Computed values

Calculations on Fe6AlSnC2 (No. 139) with PBEsol yield an average DOS within approximately ±0.4 eV of the Fermi level of 1.159 states/eV per atom, a spin polarisation of the electronic states near the Fermi level of -12.51 % and a maximum atom-resolved spin moment of 0.150 μB. Calculations on Mg2Sc2Pd3Pt9 (No. 8) (Cm order with 42% unlike pairs) with BEEF-vdW yield an average DOS within approximately ±0.4 eV of the Fermi level of 0.781 states/eV per atom.